Relaxed structures from a DFT study of these cases:
- an O vacancy with added 2 H near the interface of amorphous Hf0.5Zr0.5O2 on amorphous SiO2
- an O vacancy near the interface of amorphous Hf0.5Zr0.5O2 on amorphous SiO2

They can include metastable forms and reference structures, such as a clean host or a free molecule. Learned potentials proposed many of the starting structures, and made any amorphous part.

A periodic cell (H2Hf20O149Si35Zr20, charge +2), relaxed in r2SCAN:
226
Lattice="11 0 0 0 11 0 0 0 24.4819" pbc="T T T"
O 7.055 3.725 0.082
Hf 8.016 7.369 0.108
Si 8.003 2.402 0.188
Zr 3.276 10.754 0.252
O 0.77 8.675 0.467
O 1.196 3.305 0.561
O 7.04 1.283 0.948
Hf 4.315 7.586 0.923
O 9.313 2.827 1.093
Zr 10.623 4.676 1.154
O 6.229 7.996 1.218
Hf 10.784 10.282 1.243
O 1.567 0.261 1.316
O 9.055 8.753 1.359
O 8.689 5.907 1.513
Zr 7.283 10.108 1.463
O 3.982 0.863 1.895
O 3.357 9.232 1.95
O 9.095 0.176 1.995
Zr 2.247 2.139 2.066
O 0.632 5.948 2.333
O 4.236 3.338 2.478
O 3.427 6.689 2.511
Hf 5.699 1.933 2.708
O 5.852 10.793 2.943
O 0.254 1.674 3.019
O 7.4 3.016 2.999
O 0.224 9.107 2.958
Hf 9.283 1.935 3.096
O 9.814 4.178 3.243
Hf 7.872 4.995 3.18
Hf 1.68 7.668 3.278
O 7.551 9.109 3.278
O 1.754 3.636 3.443
Zr 9.356 8.245 3.379
Zr 3.716 10.469 3.543
Zr 3.921 4.996 3.638
O 5.938 5.464 3.643
O 2.583 1.056 3.968
O 8.204 0.621 4.361
Zr 0.361 5.046 4.386
O 8.335 6.636 4.35
O 10.933 7.148 4.491
O 2.727 8.781 4.601
O 5.385 1.691 4.667
O 2.188 6.026 4.675
Zr 6.718 10.089 4.842
Hf 1.143 2.053 4.98
O 10.009 2.386 5.215
O 9.243 9.101 5.304
O 4.712 10.177 5.263
O 3.937 3.905 5.397
O 7.612 4.399 5.469
O 6.165 8.175 5.503
O 0.321 0.212 5.622
O 4.455 6.335 5.638
Zr 6.515 6.202 5.68
O 1.288 3.908 5.884
Zr 9.247 0.38 6.061
O 10.184 5.337 6.135
Hf 4.152 8.385 6.193
Zr 9.808 7.358 6.293
Hf 4.484 2.18 6.363
O 2.462 1.638 6.64
Zr 9.04 3.648 6.619
Hf 2.792 5.199 6.588
O 7.328 10.638 6.727
O 8.023 6.748 7.118
O 8.429 1.819 7.214
O 0.506 8.073 7.186
Zr 0.923 10.141 7.159
O 2.839 9.681 7.427
O 4.879 0.555 7.617
O 3.247 7.002 7.624
O 5.964 2.829 7.685
O 9.887 10.318 7.758
O 3.464 3.723 7.987
O 5.131 8.756 7.989
O 0.028 3.057 8.114
Zr 6.824 0.894 8.245
O 1.36 5.506 8.161
O 5.795 5.763 8.198
Zr 1.848 2.291 8.515
O 8.783 4.225 8.596
O 0.98 0.45 8.693
Hf 1.644 7.477 8.855
Hf 7.784 6.035 9.011
Hf 4.045 10.334 9.04
Hf 5.171 3.923 9.267
Zr 10.83 4.653 9.321
H 3.076 5.367 9.29
O 9.793 6.522 9.312
Hf 4.905 7.365 9.348
O 3.344 1.306 9.599
O 8.418 1.143 9.723
O 3.181 8.476 9.75
O 0.418 8.954 9.715
O 6.096 10.44 9.663
Zr 10.154 10.773 9.75
O 6.922 7.606 9.862
O 3.712 5.624 9.995
O 5.905 2.224 10.289
O 6.863 4.616 10.267
O 1.378 3.556 10.419
Hf 7.992 2.926 10.637
O 1.105 6.278 10.588
O 9.055 9.302 10.757
O 9.826 3.72 11.011
Zr 10.405 7.668 11.02
O 10.894 0.923 11.141
Zr 7.047 9.35 11.085
O 5.096 8.304 11.349
O 3.922 10.618 11.34
Hf 4.147 1.76 11.364
Hf 2.453 5 11.708
Hf 0.24 2.611 11.98
O 8.928 6.645 12
O 7.222 10.961 12.24
Si 4.167 9.3 12.26
O 2.409 1.994 12.432
O 7.864 2.471 12.54
O 0.369 7.82 12.699
O 1.001 4.36 13.113
O 3.513 5.858 13.114
O 7.252 8.227 13.103
O 2.915 8.676 13.068
Si 7.073 1.229 13.182
O 5.42 1.692 13.154
Si 8.373 7.058 13.441
O 5.194 9.743 13.478
Si 1.873 1.442 13.913
O 0.337 1.888 13.85
H 5.024 1.901 14.017
O 2.041 10.871 14.001
O 7.695 5.861 14.283
Si 0.054 7.613 14.261
Si 6.14 8.688 14.257
O 9.64 4.167 14.379
O 9.448 7.799 14.412
Si 2.312 9.358 14.431
Si 4.338 6.033 14.498
O 5.347 7.319 14.522
Si 0.22 4.585 14.584
O 7.423 0.941 14.714
O 5.092 4.605 14.726
O 0.438 6.16 14.821
O 2.864 2.154 14.958
O 0.959 8.708 15.014
Si 8.4 4.771 15.266
O 7.018 9.417 15.404
O 3.399 9.306 15.62
O 7.231 3.806 15.878
O 0.715 3.857 15.925
O 3.466 6.265 15.858
Si 7.675 10.855 15.886
Si 5.618 3.916 16.108
O 4.968 2.429 16.319
O 9.237 10.919 16.322
Si 3.406 1.99 16.484
O 9.147 5.459 16.514
O 3.09 0.503 16.979
O 0.335 1.424 16.964
Si 3.375 9.927 17.114
O 6.888 0.286 17.215
Si 0.909 2.939 17.242
Si 4.172 6.184 17.33
O 5.043 4.794 17.351
O 2.522 2.929 17.454
Si 10.021 0.654 17.555
O 5.278 7.337 17.58
O 4.807 9.848 17.762
Si 8.931 5.726 18.089
O 2.39 9.066 18.05
O 9.17 1.816 18.332
O 7.582 6.52 18.291
Si 6.183 10.364 18.326
O 3.049 6.457 18.459
O 0.186 3.468 18.592
O 10.177 6.588 18.612
Si 6.426 7.505 18.714
O 7.013 9.017 18.673
O 10.349 10.554 18.695
O 8.736 4.341 18.884
Si 2.585 7.875 19.145
Si 9.705 3.101 19.18
O 5.948 0.243 19.638
O 1.191 7.642 19.855
Si 10.655 7.248 19.997
O 5.903 7.1 20.195
Si 9.874 10.207 20.212
O 3.645 8.364 20.284
O 9.842 8.603 20.368
O 8.404 10.779 20.552
Si 6.998 0.519 20.819
O 9.678 2.852 20.793
O 7.194 2.106 20.92
O 10.454 6.165 21.194
Si 4.714 7.552 21.2
O 10.92 10.914 21.236
Si 8.359 2.856 21.744
O 3.929 6.288 21.834
O 7.821 4.331 22.114
O 6.316 10.998 22.179
O 5.382 8.515 22.345
Si 0.434 0.335 22.696
O 1.003 1.871 22.705
Si 10.663 6.594 22.744
O 1.053 7.493 22.664
O 5.203 4.221 22.785
O 2.596 4.117 22.893
Si 3.881 5.143 22.993
O 1.73 10.277 23.033
Si 6.102 9.736 23.127
O 8.545 2.061 23.168
Si 6.693 4.636 23.246
O 9.433 7.469 23.257
Si 1.959 2.818 23.627
O 6.772 6.177 23.636
Si 1.606 8.662 23.593
O 10.782 5.364 23.808
O 10.427 0.021 23.894
O 7.484 9.341 23.888
O 3.185 8.605 23.977
O 3.068 1.815 24.276
O 3.934 5.909 24.415
O 5.247 10.249 24.434

A periodic cell (H2Hf20O149Si35Zr20, charge +2), relaxed in r2SCAN:
226
Lattice="11 0 0 0 11 0 0 0 24.4819" pbc="T T T"
O 7.009 3.724 0.072
Hf 7.97 7.379 0.099
Si 7.962 2.407 0.164
Zr 3.217 10.783 0.25
O 0.674 8.694 0.456
O 1.115 3.31 0.569
Hf 4.263 7.617 0.913
O 7.002 1.3 0.954
O 9.272 2.831 1.067
Zr 10.571 4.721 1.159
O 6.181 8.027 1.207
Hf 10.731 10.309 1.243
O 1.516 0.283 1.326
O 9.004 8.763 1.374
O 8.638 5.923 1.514
Zr 7.245 10.121 1.469
O 3.939 0.902 1.889
O 9.05 0.195 2.018
O 3.312 9.264 1.968
Zr 2.198 2.171 2.064
O 0.596 5.997 2.336
O 4.221 3.387 2.479
O 3.408 6.731 2.524
Hf 5.675 1.972 2.662
O 5.816 10.82 2.942
O 0.219 1.708 3.026
O 7.366 3.063 3.001
O 0.2 9.153 2.963
Hf 9.246 1.977 3.091
O 9.785 4.214 3.237
Hf 7.837 5.047 3.213
Hf 1.669 7.727 3.296
O 7.515 9.145 3.3
O 1.713 3.67 3.427
Zr 9.336 8.303 3.414
Zr 3.699 10.512 3.549
Zr 3.934 5.048 3.645
O 5.917 5.53 3.668
O 2.574 1.108 3.99
O 8.181 0.672 4.386
Zr 0.347 5.102 4.372
O 8.328 6.693 4.379
O 10.94 7.214 4.513
O 5.382 1.706 4.633
O 2.725 8.83 4.623
O 2.19 6.068 4.683
Zr 6.705 10.15 4.851
Hf 1.108 2.115 4.971
O 9.973 2.445 5.219
O 9.212 9.155 5.341
O 4.692 10.242 5.294
O 3.912 3.917 5.404
O 7.577 4.467 5.478
O 6.159 8.242 5.548
O 0.278 0.282 5.597
O 4.461 6.382 5.684
Zr 6.536 6.276 5.781
O 1.276 3.945 5.865
Zr 9.226 0.453 6.094
O 10.155 5.389 6.088
Hf 4.158 8.448 6.232
Hf 4.454 2.168 6.294
Zr 9.818 7.421 6.331
Zr 9.019 3.73 6.61
Hf 2.786 5.246 6.584
O 2.421 1.621 6.669
O 7.314 10.712 6.754
O 8.061 6.844 7.192
O 0.488 8.279 7.186
Zr 0.963 10.329 7.167
O 8.438 1.898 7.268
O 2.819 9.682 7.485
O 5.976 2.899 7.57
O 4.845 0.645 7.664
O 3.319 6.997 7.716
O 9.937 10.458 7.819
O 3.46 3.799 8.039
O 1.255 5.665 7.95
O 5.111 8.843 8.023
O 0.112 3.083 8.134
O 5.888 5.801 8.181
Zr 6.817 0.961 8.26
O 8.9 4.405 8.541
Zr 1.925 2.314 8.579
O 1.043 0.469 8.831
Hf 1.639 7.598 8.754
Hf 5.302 4.008 9.102
Hf 4.048 10.426 9.115
Zr 10.908 4.725 9.236
Hf 7.908 6.172 9.178
O 9.933 6.71 9.241
Hf 4.872 7.421 9.367
H 3.163 5.327 9.468
O 3.382 1.425 9.718
O 6.093 10.542 9.67
O 8.387 1.16 9.774
O 6.862 7.732 9.8
O 3.166 8.539 9.781
Zr 10.176 10.791 9.839
O 0.447 8.985 9.904
O 3.837 5.578 10.126
O 6.956 4.648 10.221
O 5.843 2.402 10.284
O 1.466 3.65 10.416
O 1.15 6.322 10.356
Hf 8.011 2.932 10.725
O 9.089 9.269 10.793
O 9.885 3.742 10.978
Zr 10.492 7.633 11.054
Zr 7.062 9.428 11.067
O 10.797 0.96 11.284
O 5.075 8.361 11.361
O 4.043 10.7 11.395
O 8.709 6.486 11.462
Hf 4.161 1.787 11.615
H 3.688 3.764 11.773
Hf 0.363 2.693 11.9
Hf 2.287 5.424 11.921
Si 4.204 9.368 12.316
O 7.302 10.906 12.322
O 2.298 1.742 12.538
O 7.845 2.456 12.574
O 0.902 6.965 12.577
O 7.263 8.094 12.947
Si 8.347 6.86 12.993
O 2.791 8.984 12.989
O 5.429 1.606 13.08
O 1.062 4.355 13.124
Si 7 1.218 13.217
O 3.518 6.163 13.254
O 9.731 7.606 13.48
O 5.24 9.629 13.564
O 0.353 2.305 14.023
O 7.843 5.722 13.983
Si 1.724 1.404 14.052
Si 0.221 7.139 14.052
Si 6.303 8.609 14.228
O 1.352 10.851 14.164
Si 2.059 9.422 14.383
O 9.563 3.923 14.606
Si 4.384 6.121 14.621
O 7.474 0.935 14.73
Si 0.194 4.134 14.661
O 4.978 4.614 14.749
O 5.557 7.263 14.677
O 0.9 8.383 14.787
O 0.221 5.812 14.896
O 2.814 1.864 15.11
Si 8.355 4.79 15.239
O 7.318 9.341 15.246
O 3.156 9.484 15.541
O 7.166 3.869 15.837
Si 7.853 10.804 15.806
O 3.551 6.395 15.994
O 0.735 3.76 16.14
Si 5.563 3.865 16.08
O 9.426 10.895 16.21
O 5.022 2.356 16.311
O 8.835 5.786 16.423
Si 3.506 1.87 16.583
O 0.51 1.276 17.056
Si 3.485 9.865 17.071
O 7.122 0.09 17.205
O 3.323 0.444 17.279
O 5.038 9.612 17.322
Si 1.042 2.798 17.398
O 4.982 4.672 17.37
Si 10.133 0.543 17.535
O 2.652 2.853 17.541
Si 4.219 6.105 17.46
O 5.412 7.127 17.801
Si 8.968 5.729 18.039
O 2.584 8.976 18.054
Si 6.259 10.171 18.19
O 9.268 1.689 18.305
O 8.943 4.206 18.523
O 10.266 6.545 18.537
O 3.093 6.38 18.587
O 7.056 8.875 18.739
O 10.356 10.407 18.667
O 0.341 3.235 18.791
O 7.711 6.359 18.773
Si 6.513 7.366 18.949
Si 9.768 2.99 19.141
Si 2.637 7.831 19.2
O 5.881 0.08 19.467
O 1.194 7.683 19.835
Si 10.67 7.216 19.951
Si 9.821 10.137 20.18
O 5.928 7.084 20.428
O 3.662 8.354 20.357
O 9.809 8.534 20.356
O 8.34 10.715 20.462
Si 6.895 0.399 20.684
O 9.518 2.85 20.742
O 7.063 1.989 20.847
O 10.466 6.14 21.161
O 10.817 10.894 21.23
Si 4.666 7.525 21.326
Si 8.194 2.791 21.677
O 3.817 6.269 21.879
O 7.637 4.262 22.039
O 6.202 10.853 22.035
O 5.276 8.434 22.54
Si 0.342 0.341 22.681
O 0.909 1.88 22.692
Si 10.611 6.601 22.713
O 0.988 7.523 22.654
O 2.487 4.129 22.912
O 5.094 4.212 22.853
Si 3.776 5.136 23.042
O 1.648 10.299 23.027
O 8.426 2.037 23.123
Si 6.039 9.728 23.145
Si 6.606 4.62 23.242
O 9.358 7.457 23.213
Si 1.858 2.821 23.627
O 6.738 6.157 23.64
Si 1.523 8.691 23.593
O 10.732 5.392 23.806
O 10.35 0.046 23.897
O 7.441 9.375 23.895
O 3.095 8.646 24.007
O 2.985 1.831 24.268
O 5.199 10.321 24.425
O 3.842 5.923 24.453

A periodic cell (H2Hf20O149Si35Zr20, charge +4), relaxed in HSE06:
226
Lattice="11 0 0 0 11 0 0 0 24.4819" pbc="T T T"
O 6.96 3.707 0.049
Hf 7.965 7.38 0.036
Si 7.937 2.408 0.121
Zr 3.213 10.777 0.197
O 0.666 8.683 0.4
O 1.118 3.295 0.541
O 7.005 1.286 0.928
Hf 4.276 7.608 0.886
O 9.254 2.844 1.01
Zr 10.587 4.712 1.084
O 6.191 8.034 1.198
Hf 10.744 10.297 1.177
O 1.536 0.262 1.288
O 8.994 8.755 1.333
O 8.667 5.896 1.415
Zr 7.248 10.103 1.433
O 3.943 0.878 1.838
O 9.07 0.186 1.966
Zr 2.217 2.145 2.001
O 3.28 9.216 1.955
O 0.641 5.937 2.29
O 4.228 3.364 2.455
O 3.432 6.699 2.511
Hf 5.681 1.95 2.596
O 7.371 3.048 2.945
O 0.21 9.127 2.898
O 5.804 10.803 2.894
O 0.239 1.742 2.963
Hf 9.259 1.969 3.004
Hf 7.855 5.023 3.071
O 9.788 4.212 3.17
Hf 1.688 7.71 3.233
Zr 9.353 8.312 3.339
O 7.551 9.187 3.279
O 1.784 3.646 3.433
Zr 3.685 10.485 3.484
Zr 3.915 5.013 3.609
O 5.921 5.511 3.603
O 2.568 1.071 3.891
O 8.306 6.685 4.242
O 8.193 0.676 4.329
Zr 0.388 5.064 4.287
O 10.946 7.171 4.405
O 5.444 1.675 4.596
O 2.699 8.807 4.604
O 2.199 6.024 4.679
Zr 6.681 10.184 4.777
Hf 1.146 2.103 4.893
O 9.999 2.439 5.165
O 4.67 10.216 5.229
O 9.314 9.125 5.278
O 3.97 3.937 5.416
O 7.529 4.454 5.436
O 0.309 0.284 5.54
O 6.165 8.268 5.474
Zr 6.529 6.298 5.551
O 4.467 6.397 5.633
O 1.28 3.895 5.902
O 10.159 5.346 5.92
Zr 9.257 0.476 5.998
Hf 4.559 2.184 6.244
Zr 9.842 7.364 6.181
Hf 4.171 8.419 6.161
O 2.547 1.615 6.513
Zr 8.998 3.742 6.481
Hf 2.786 5.212 6.592
O 7.356 10.706 6.671
O 8.068 6.793 7.021
Zr 0.909 10.173 7.023
O 0.453 8.166 7.147
O 8.493 1.895 7.204
O 2.773 9.53 7.466
O 4.864 0.617 7.631
O 6.038 2.808 7.653
O 9.95 10.487 7.739
O 3.375 6.908 7.758
O 3.504 3.759 8.044
O 1.235 5.688 8.02
O 5.132 8.817 7.976
Zr 6.889 0.893 8.176
O 5.878 5.779 8.162
Zr 2.051 2.183 8.386
O 9.129 4.471 8.375
O 0.358 3.06 8.541
O 1.142 0.377 8.602
Hf 1.708 7.627 8.736
Hf 7.907 6.105 8.919
Hf 4.077 10.32 8.99
Hf 5.303 4.018 9.11
Hf 4.939 7.352 9.333
Zr 10.997 4.802 9.358
O 9.839 6.71 9.357
O 8.337 1.223 9.737
O 3.352 1.358 9.729
O 6.106 10.52 9.655
Zr 10.305 10.873 9.712
O 6.968 7.676 9.762
O 3.253 8.49 9.791
O 0.448 9.085 9.767
O 7.113 4.554 10.043
O 4.285 5.51 10.416
O 1.127 6.586 10.455
O 5.636 2.576 10.574
Hf 8.039 2.911 10.775
O 9.12 9.442 10.775
O 1.452 4.107 10.927
O 0.02 1.147 10.994
O 9.829 3.754 11.039
Zr 10.4 7.774 10.965
Zr 7.096 9.377 11.022
H 4.658 5.557 11.308
O 5.177 8.28 11.34
O 4.009 10.559 11.383
Hf 4.174 1.529 11.52
O 8.88 6.706 11.819
Hf 0.332 2.764 12.024
Hf 1.85 5.675 12.193
O 7.087 10.948 12.244
Si 4.216 9.203 12.267
O 2.514 2.092 12.496
O 7.837 2.426 12.647
O 0.472 7.1 12.767
O 2.85 8.634 12.93
O 7.216 8.185 13.03
Si 7.06 1.169 13.27
O 5.411 1.611 13.334
O 3.463 5.933 13.288
Si 8.326 6.993 13.284
O 0.842 4.444 13.478
O 5.135 9.62 13.559
O 0.367 1.851 13.808
Si 1.9 1.45 13.93
O 2.16 10.881 13.871
O 7.715 5.74 14.078
H 5.087 1.857 14.219
O 9.444 7.745 14.195
Si 0.012 7.455 14.323
Si 6.183 8.612 14.268
Si 2.265 9.351 14.302
Si 4.348 6.026 14.65
O 5.434 7.238 14.602
O 0.816 8.779 14.693
O 7.504 0.838 14.754
O 9.602 4.177 14.847
O 5.025 4.56 14.8
Si 0.158 4.598 14.994
O 2.795 2.11 15.066
O 0.344 6.198 15.253
O 7.137 9.316 15.349
Si 8.251 4.899 15.378
O 3.239 9.149 15.545
O 7.161 3.849 15.95
Si 7.786 10.729 15.893
O 3.55 6.284 16.035
O 5.005 2.3 16.243
O 0.777 3.823 16.23
Si 5.558 3.832 16.164
O 9.351 10.81 16.284
Si 3.461 1.854 16.526
O 8.631 5.947 16.54
O 3.254 0.338 16.941
O 0.438 1.29 17.008
Si 3.444 9.757 17.033
O 7.003 0.083 17.239
Si 1.024 2.76 17.436
O 4.909 4.567 17.447
Si 10.093 0.535 17.55
Si 4.25 6.06 17.499
O 4.948 9.538 17.48
O 2.635 2.721 17.596
O 5.543 6.989 17.731
Si 8.93 5.771 18.125
O 2.478 8.999 18.054
O 9.229 1.688 18.303
Si 6.208 10.13 18.258
O 8.989 4.211 18.445
O 10.258 6.58 18.525
O 3.163 6.448 18.616
O 7.051 8.838 18.735
O 10.359 10.424 18.684
O 0.335 3.177 18.828
O 7.747 6.335 19.017
Si 6.519 7.329 18.974
Si 9.747 2.987 19.131
Si 2.613 7.871 19.212
O 5.851 0.036 19.53
O 1.186 7.654 19.838
Si 10.659 7.228 19.949
Si 9.814 10.145 20.189
O 5.817 7.095 20.396
O 3.602 8.428 20.379
O 9.812 8.546 20.364
O 8.329 10.714 20.471
Si 6.89 0.405 20.707
O 9.479 2.887 20.723
O 7.044 1.998 20.817
O 10.455 6.133 21.136
O 10.821 10.906 21.212
Si 4.6 7.566 21.32
Si 8.159 2.809 21.653
O 3.759 6.314 21.882
O 7.604 4.272 22.029
O 6.21 10.899 22.076
O 5.268 8.458 22.516
Si 0.362 0.351 22.648
O 0.991 7.527 22.611
O 0.932 1.883 22.652
Si 10.625 6.599 22.676
O 5.063 4.236 22.811
O 2.476 4.138 22.894
Si 3.751 5.157 23.018
O 1.661 10.302 23
O 8.396 2.043 23.088
Si 6.029 9.738 23.137
Si 6.568 4.622 23.223
O 9.365 7.439 23.181
Si 1.529 8.689 23.549
Si 1.863 2.823 23.592
O 6.707 6.151 23.642
O 10.765 5.393 23.765
O 10.368 0.067 23.86
O 7.432 9.371 23.875
O 3.094 8.651 23.991
O 2.979 1.829 24.252
O 3.832 5.924 24.439
O 5.191 10.3 24.43

A periodic cell (H2Hf20O149Si35Zr20, charge +3, net moment 1 μB), relaxed in HSE06:
226
Lattice="11 0 0 0 11 0 0 0 24.4819" pbc="T T T"
O 6.964 3.717 0.034
Hf 7.963 7.383 0.048
Si 7.934 2.415 0.12
Zr 3.221 10.779 0.203
O 0.675 8.695 0.403
O 1.116 3.3 0.537
O 6.997 1.299 0.919
Hf 4.272 7.61 0.889
O 9.254 2.85 1.002
Zr 10.577 4.711 1.092
O 6.188 8.032 1.181
Hf 10.745 10.309 1.186
O 1.538 0.268 1.278
O 8.998 8.767 1.321
O 8.659 5.915 1.436
Zr 7.252 10.123 1.428
O 3.942 0.891 1.836
O 9.061 0.198 1.942
O 3.304 9.241 1.926
Zr 2.211 2.149 2.007
O 0.641 5.932 2.277
O 4.22 3.377 2.467
O 3.424 6.713 2.509
Hf 5.674 1.961 2.607
O 7.367 3.058 2.936
O 0.202 9.131 2.892
O 5.803 10.809 2.885
O 0.232 1.716 2.951
Hf 9.257 1.976 3.004
Hf 7.848 5.033 3.108
O 9.787 4.211 3.161
Hf 1.669 7.706 3.232
Zr 9.34 8.304 3.327
O 7.546 9.187 3.257
O 1.753 3.634 3.429
Zr 3.683 10.489 3.484
Zr 3.921 5.03 3.63
O 5.916 5.52 3.616
O 2.564 1.073 3.887
O 8.193 0.678 4.304
Zr 0.387 5.058 4.289
O 8.313 6.696 4.258
O 10.942 7.171 4.387
O 5.435 1.677 4.592
O 2.69 8.817 4.569
O 2.189 6.027 4.675
Zr 6.672 10.171 4.769
Hf 1.142 2.095 4.903
O 10.005 2.442 5.141
O 4.665 10.207 5.219
O 9.303 9.134 5.251
O 3.942 3.93 5.406
O 7.552 4.464 5.405
O 6.146 8.243 5.423
O 0.311 0.275 5.549
Zr 6.516 6.293 5.605
O 4.449 6.376 5.628
O 1.263 3.896 5.895
O 10.159 5.355 5.915
Zr 9.257 0.456 5.977
Zr 9.837 7.374 6.167
Hf 4.143 8.404 6.153
Hf 4.552 2.18 6.253
O 2.531 1.609 6.519
Zr 9.008 3.741 6.472
Hf 2.775 5.202 6.606
O 7.352 10.711 6.632
O 8.072 6.82 7.013
O 0.435 8.169 7.135
Zr 0.897 10.181 7.061
O 8.516 1.895 7.169
O 2.753 9.508 7.471
O 4.873 0.649 7.607
O 6.049 2.852 7.617
O 3.36 6.908 7.743
O 9.908 10.468 7.729
O 5.152 8.796 7.894
O 3.506 3.746 8.042
O 1.225 5.692 8.013
Zr 6.888 0.93 8.133
O 5.909 5.765 8.098
Zr 2.074 2.135 8.414
O 9.142 4.461 8.364
O 1.06 0.403 8.614
O 0.411 3.073 8.573
Hf 1.697 7.635 8.73
Hf 7.898 6.095 8.901
Hf 4.183 10.234 9.009
Hf 5.308 4.039 9.095
O 9.825 6.706 9.348
Zr 0.008 4.809 9.367
Hf 4.929 7.385 9.36
O 6.214 10.639 9.591
O 8.389 1.276 9.704
O 0.409 9.089 9.747
Zr 10.223 10.882 9.714
O 3.344 1.287 9.757
O 6.974 7.633 9.787
O 3.225 8.47 9.796
O 7.117 4.554 10.037
O 4.304 5.504 10.409
O 5.637 2.569 10.545
O 1.105 6.585 10.451
Hf 8.056 2.918 10.773
O 9.05 9.428 10.75
O 1.472 4.114 10.941
Zr 10.356 7.792 10.943
O 10.99 1.119 11.022
O 9.847 3.754 11.047
Zr 6.965 9.351 10.969
H 4.679 5.57 11.298
O 4.148 10.479 11.391
Hf 4.229 1.47 11.5
O 5.137 8.106 11.484
O 8.889 6.677 11.836
Hf 0.357 2.748 12.007
Hf 1.843 5.693 12.19
O 7.018 10.947 12.216
Si 4.23 9.135 12.325
O 2.56 2.052 12.48
O 7.847 2.404 12.641
O 0.465 7.122 12.764
O 2.822 8.64 12.959
O 7.22 8.172 13.058
Si 7.055 1.149 13.252
O 5.418 1.627 13.347
O 3.446 5.932 13.317
Si 8.324 6.982 13.289
O 0.836 4.451 13.47
O 5.123 9.586 13.627
O 0.409 1.872 13.81
Si 1.941 1.461 13.923
O 2.175 10.888 13.92
O 7.714 5.724 14.086
H 5.098 1.915 14.217
O 9.435 7.726 14.216
Si 0.006 7.458 14.318
Si 6.196 8.58 14.295
Si 2.245 9.354 14.328
O 5.447 7.208 14.649
O 7.518 0.802 14.731
Si 4.342 6.013 14.667
O 0.788 8.793 14.707
O 5.015 4.544 14.827
O 9.608 4.172 14.868
Si 0.164 4.603 14.985
O 2.83 2.132 15.063
O 0.352 6.202 15.249
Si 8.255 4.896 15.386
O 7.148 9.286 15.384
O 3.206 9.124 15.578
Si 7.791 10.713 15.886
O 7.166 3.85 15.971
O 3.542 6.27 16.055
O 0.791 3.833 16.224
Si 5.564 3.833 16.19
O 5.019 2.3 16.29
O 9.354 10.806 16.289
Si 3.469 1.858 16.529
O 8.633 5.947 16.549
O 3.245 0.342 16.935
O 0.437 1.298 17.003
Si 3.434 9.761 17.044
O 7.006 0.089 17.228
Si 1.026 2.768 17.428
Si 10.095 0.541 17.546
O 4.922 4.576 17.475
Si 4.254 6.066 17.512
O 4.942 9.55 17.485
O 2.635 2.72 17.6
O 5.545 7.002 17.734
Si 8.93 5.777 18.131
O 2.476 9.02 18.087
Si 6.209 10.142 18.249
O 9.23 1.695 18.299
O 8.98 4.218 18.465
O 10.262 6.578 18.532
O 3.173 6.462 18.633
O 7.049 8.852 18.737
O 10.369 10.435 18.685
O 0.334 3.187 18.819
O 7.752 6.353 19.021
Si 6.52 7.343 18.975
Si 9.748 2.99 19.131
Si 2.615 7.881 19.231
O 5.856 0.054 19.52
O 1.188 7.65 19.851
Si 10.659 7.23 19.956
Si 9.822 10.153 20.187
O 5.815 7.104 20.394
O 3.6 8.44 20.399
O 9.816 8.554 20.359
O 8.336 10.723 20.462
Si 6.896 0.411 20.7
O 9.489 2.88 20.724
O 7.051 2.004 20.811
O 10.447 6.14 21.143
O 10.828 10.912 21.211
Si 4.604 7.572 21.329
Si 8.166 2.811 21.652
O 3.762 6.317 21.883
O 7.611 4.276 22.015
O 6.215 10.897 22.062
O 5.278 8.462 22.517
O 0.936 1.886 22.649
O 0.985 7.531 22.616
Si 0.369 0.353 22.65
Si 10.615 6.607 22.686
O 5.07 4.242 22.796
O 2.48 4.139 22.89
Si 3.755 5.157 23.018
O 1.667 10.303 22.993
O 8.396 2.046 23.086
Si 6.038 9.745 23.135
Si 6.575 4.63 23.21
O 9.359 7.453 23.182
Si 1.533 8.693 23.55
Si 1.866 2.825 23.595
O 6.716 6.159 23.621
O 10.75 5.397 23.767
O 10.373 0.066 23.857
O 7.438 9.381 23.871
O 3.099 8.647 23.978
O 2.984 1.834 24.246
O 3.838 5.92 24.437
O 5.198 10.318 24.417
